Simulation summary

Within r2SCAN+rVV10, the band of the wag of NH2 bonded to Si (mixed with the Si-N stretch of NH2 bonded to Si; 2 modes per cell) at the reacting site after the step N-H* + HfCl4 → N-HfCl3* + HCl on (2×1)-reconstructed Si(100) surface with each dimer capped by one NH<sub>2</sub> and one H and all NH<sub>2</sub> on the same side of the row (A<sub>cell</sub> = 1.2 nm²) (remark: the product may have lower forms) is found to have a harmonic wavenumber of the band's lowest mode of 478 cm-1, a harmonic wavenumber of the band's highest mode of 507 cm-1, a harmonic wavenumber (as seen by a field normal to the surface) of 505 cm-1 and a harmonic wavenumber (as seen by a field parallel to the surface) of 478 cm-1.